DFT results

We ran DFT-PBE on VFe2Sn (space group I4/mmm) (+1.5% biaxial strain in the (100) plane, other dimensions held) and found that its DOS near EF (about ±0.4 eV) is 0.788 states/eV per atom, its largest on-site spin moment is 1.573 μ_B, its E_strain is 6.614 meV/atom and its mean biaxial stress (tension positive) is 5.220 GPa.
When ordered InSe0.75S0.25 (space group P3m1) is calculated with DFT (LDA), the atomic volume is 27.4 Å³ per atom.
When Zn2RuLi (space group Fm-3m) is calculated with DFT-PBE, the min. optical phonon freq. at Γ (imag. as negative) is 172.0 1/cm.
When Hf9V3WAs (space group P63/mmc) is calculated with DFT-PBE, the atomic volume is 19.7 Å³ per atom.